* Na3TaS4 (I-42m, No. 121), (100) surface, 15.4-Å-thick slab: WC ionization energy 5.30 eV
* NaAuC2 (P4/mmm), (110) surface, 5.3 Å film: TASK ionization energy 5.55 eV
* KCrS2 (P-3m1), (10-10) surface, 9.3 Å film: HSE12 ionization energy 5.15 eV
* FrOsF6 (R-3, No. 148), (11-20) surface, 4.0-Å-thick slab: r2SCAN ionization energy 7.07 eV
* RbLiRuF6 (P312, No. 149), (11-20) surface, 10.6-Å-thick slab: r2SCAN+rVV10 ionization energy 6.15 eV
* double perovskite La2ZnTiO6, (010) surface, 11.2-Å-thick slab: PBEsol ionization energy 5.84 eV
* Li5CuO4 (C2/m, No. 12), (100) surface, 6.7-Å-thick slab: r2SCAN ionization energy 5.69 eV
* Ag2PbBr4 (C2/m, No. 12), (110) surface, 12.7-Å-thick slab: HSE06 ionization energy 7.07 eV
* CdSnZnO3 (P2_1/m, No. 11), (010) surface, 6.6-Å-thick slab: HISS ionization energy 5.69 eV
* CsIBr2 (R-3m), (11-20) surface, 9.6 Å film: r2SCAN+SOC ionization energy 5.91 eV
* La3NPBi (P21/m), (110) surface, 7.7 Å film: r2SCAN ionization energy 3.56 eV
* ordered InP0.4As0.6 (C2, No. 5), (100) surface, 19.0-Å-thick slab: r2SCAN ionization energy 4.85 eV
* NaF3 (R-3m, No. 166), (11-20) surface, 7.4-Å-thick slab: HLE17 ionization energy 10.43 eV
* Cs2AgAuCl2Br4 (I4/mmm, No. 139), (100) surface, 15.1-Å-thick slab: HSE06 ionization energy 6.84 eV
* MgSnSi2O6, neutral O vacancy (next to 1 Mg and 2 Si) in a sheet, 30-atom cell: SCAN+rVV10 (remark: doubtful) ionization energy 3.33 eV
* LiVSe2 (R3m, No. 160), (11-20) surface, 13.4-Å-thick slab: HSE06 ionization energy 5.12 eV
* AlB3N2P2 (Cm, No. 8), 2D sheet, 2-layer slab: LDA (remark: doubtful) ionization energy 5.55 eV
* Rb4NiO4 (C2/m, No. 12), (010) surface, 12.7-Å-thick slab: HISS (remark: doubtful: this k-mesh is coarse for a metal) ionization energy 4.81 eV
* Cs2MnBr6 (Fm-3m), (111) surface, 12.2 Å film: PBEsol ionization energy 5.91 eV
* RbKNaSb (F-43m, No. 216), (110) surface, 11.5-Å-thick slab: PBEsol ionization energy 2.66 eV
* BeZn2Se2Te (P3m1, No. 156), (11-20) surface, 4.0-Å-thick slab: r2SCAN+D3(BJ) ionization energy 6.00 eV
* FeF2 (C2/m, No. 12), (110) surface, 12.0-Å-thick slab: WC (remark: not the ground state) ionization energy 4.59 eV
* ordered Cd0.2Hg0.8S0.2Te0.8 (Imm2, No. 44), (010) surface, 11.3-Å-thick slab: r2SCAN ionization energy 5.12 eV
* BaBePH (P3m1, No. 156), (11-20) surface, 17.9-Å-thick slab: HSE06 ionization energy 4.06 eV
* Rb5H3Cl2 (C2/m), (100) surface, 12.5 Å film: r2SCAN+D3(BJ)-ATM+SOC ionization energy 3.66 eV
* MgBe2S3 (Cc, No. 9), (010) surface, 5.5-Å-thick slab: PBEsol+D3(BJ) ionization energy 5.86 eV
* PtSiS, (100) film, about 9 Å thick: N12-SX ionization energy 5.10 eV
* BeHg4Te5, (010) film, about 9 Å thick (on the ordered crystal's own axes), with Se for the outermost Te: HSE06 ionization energy 5.65 eV
* KNa2VSe4 (I-42m, No. 121), (100) surface, 11.2-Å-thick slab: PBEsol ionization energy 5.56 eV
* CaYIr (F-43m, No. 216), (110) surface, 16.6-Å-thick slab: optB86b-vdW ionization energy 3.24 eV
* Ca4FeO5 (I4/m, No. 87), (100) surface, 14.7-Å-thick slab: HSE06 ionization energy 3.03 eV
* PbO2 (Pnma), (001) surface, 8.5 Å film: BEEF-vdW (remark: doubtful: the cells may differ in a second way, such as a distortion that only some of them made, so their differences needn't come from the stated change) ionization energy 8.23 eV